r2SCAN+rVV10 predicts that Cd-doped zinc-blende ZnO (33.3% of cations replaced) (zero pressure, one Zn$_{32}$Cd$_{16}$O$_{48}$ SQS) has a crystal volume per cation-sublattice site of 25.95 Å^3. r2SCAN+rVV10 gives the polar Pca2₁ phase of ZrO$_2$ with 3.12 cat.% Mg and compensating vacancies on 1.56% of O sites ((111) layer under equibiaxial strain of +2%, one Zr$_{31}$MgO$_{63}$ special quasi-random cell, domain-wall-free switching through Pbcm with oxygen displaced across the cation layers) a saddle-point volume per cation site of 34.15 Å^3 and a calculated electronic band gap (at the transition state) of 3.9 eV. r2SCAN+rVV10 gives the polar Pca2₁ phase of Hf$_{0.5}$Zr$_{0.5}$O$_2$ with 12.5 cat.% Ga and compensating vacancies on 3.12% of O sites ((001) film, ε$_{xx}$ = ε$_{yy}$ = +2%, single SQS cell (Hf$_{14}$Zr$_{14}$Ga$_4$O$_{62}$)) (remark: the polar phase is strongly distorted) a crystal volume per cation-sublattice site of 34.27 Å^3, an average anion off-centring along the polar direction, relative to the fluorite sites of 0.173 Å and an in-plane film stress, averaged over the two in-plane directions (tensile > 0) of 6.8 GPa. r2SCAN+rVV10 predicts that layered hexagonal (held flat) ZnO with Mg on 50% of the cation sites, with the dopants confined to every second basal plane (stress-free, Zn24Mg24O48 cell) has a crystal volume per cation-sublattice site of 22.12 Å^3 and a c/a ratio of 1.232. r2SCAN+rVV10 predicts that antipolar orthorhombic (Pbca) ZrO$_2$ doped with 6.25 cat.% Ge (zero pressure, one Zr$_{30}$Ge$_2$O$_{64}$ SQS) has a crystal volume per cation-sublattice site of 33.28 Å^3. r2SCAN+rVV10 predicts that wz-GaN with a cation-site Sc concentration of 25% (zero pressure, single Ga$_{36}$Sc$_{12}$N$_{48}$ SQS realization, uniform (no nucleation or domain walls) switching through the layered hexagonal structure) has a saddle-point volume per cation site of 23.07 Å^3, an axial ratio c/a of the saddle-point configuration of 1.339 and a calculated electronic band gap (at the transition state) of 2.0 eV. r2SCAN+rVV10 gives polar o-HfO$_2$ with 12.5% of the cations replaced by Al, placed by filling adjacent cation planes normal to its b axis in turn, and 3.12% of the O sites vacant for compensation (mechanically free Hf$_{28}$Al$_4$O$_{62}$ cell, single-domain switching, spacer layers turning polar and polar layers nonpolar) (remark: includes an atom's hop to another site; another path to the same state is lower) a saddle-point volume per cation site of 34.32 Å^3 and a calculated electronic band gap (at the transition state) of 4.2 eV. r2SCAN+rVV10 gives wurtzite GaN with Sc on 58.3% of the cation sites (stress-free, one quasi-random Sc28Ga20N48 cell, lowest unconstrained path found for polarization reversal in 48 formula units) a saddle-point volume per cation site of 24.91 Å^3, an axial ratio c/a of the saddle-point configuration of 1.317 and a calculated electronic band gap (at the transition state) of 1.8 eV.